Within MACE-MPA-0 (machine-learned potential), cubic TiCo (Pm-3m, No. 221) (-1% biaxial strain parallel to (110)) is found to have an energy relative to the unstrained structure of 1.773 meV atom⁻¹ and a mean in-plane stress σ∥ (positive = tensile) of -2.179 GPa.

Within PET-MAD-S 1.6 (machine-learned potential), Ca3Au2Zn2Sb4 (P-3m1) (-2.4% biaxial strain in the (0001) plane) is found to have an energy relative to the unstrained structure of 13.38 meV atom⁻¹ and a mean in-plane stress σ∥ (positive = tensile) of -3.562 GPa.

orthorhombic RbZnAuTe₂ (Cmme, No. 67) (+1.2% biaxial strain parallel to (010)) was studied in DFT-PBEsol, where its energy relative to the unstrained structure equals 0.822 meV atom⁻¹ and its mean in-plane stress σ∥ (positive = tensile) equals 0.367 GPa.

K3NaNb4O12 (Im-3m) (-1.2% biaxial strain in the (111) plane) was studied in DFT-PBEsol, where its energy relative to the unstrained structure equals 4.026 meV atom⁻¹ and its mean in-plane stress σ∥ (positive = tensile) equals -4.066 GPa.